## clean (10-10) facet of Ru, reaction Hf(NMe2)4 → C8H23HfN4* + H* (by C-H scission; Hf(NMe2)4 = tetrakis(dimethylamido)hafnium) at a full inhibitor layer of (dimethylamino)trimethylsilane (bound by SiMe3(NMe2) → SiC5H14N* + ½ H2; 2.2 per nm²), less one molecule per cell,, in-plane cell area 0.92 nm²
r2SCAN+rVV10 results
remark: not checked against measurements; r2SCAN+rVV10's magnetism here may be an artefact
ΔETS (vs. separated reactants): -0.90 eV
shift of the transition-state energy by the inhibitor, inhibited less uninhibited surface, each at its best site: 3.44 eV
final-state energy with products adsorbed, relative to reactants at infinite separation: -1.80 eV

## amorphous HfO2 with 6.7 OH/nm², reaction HfCl4 → HfCl3* + Cl* at a full inhibitor layer of benzoic acid (bound by PhCOOH + OH* → C7H5O2* + H2O; 5.0 per nm²), less one molecule per cell,, in-plane cell area 1.19 nm²
ωB97M-V//r2SCAN+rVV10 results
remark: not checked against measurements; one patch of a glass that a learned potential made; the top may be a constrained point on the way into the layer
ΔETS (vs. separated reactants): -0.06 eV
shift of the transition-state energy by the inhibitor, inhibited less uninhibited surface, each at its best site: 2.49 eV